First-principles data

According to LAK on r²SCAN geometries, an O atom (bonded to 1 In and 2 Ga; 2.73 Å from the defect) at an O vacancy holding two H (charge +2; as one H on metal and a hydroxyl; the missing O was bonded to 1 In and 2 Ga; nearest metals Ga at 1.8 Å, Ga at 2.0 Å, In at 2.6 Å, In at 3.3 Å and In at 3.3 Å) in amorphous oxide of In and Ga in the atomic ratio 2:1 (remark: such values missed their lab check; a learned potential made the glass; includes a lasting rearrangement of the glass) has a ¹⁷O quadrupole coupling constant (C_Q) of 5.07 MHz.